Calculated properties

* monoclinic HfO$_2$ in P2$_1$/c, No. 14, substitutional Sc on the Hf site adjacent to substitutional Nb on the Hf site, charge -1, spin 1/2, about C1 symmetry, nucleus: O with 1 Nb at 1.96 Å, 1 Hf at 2.10 Å and 1 Sc at 2.10 Å, 1.96 Å from the atom with the most spin: DFT-HSE06 p-orbital spin population in the atom's PAW sphere 0.001 electrons
* reactant complex of the gas-phase protolysis NiH(tmeda)Cl + H2 → NiH2(tmeda) + HCl, triplet; tmeda: tetramethylethylenediamine: ωB97X-D3(BJ) q$_{Hirshfeld}$ (first reactant fragment) 0.01 e, excess of spin-up over spin-down electrons on the first reactant's atoms 2.00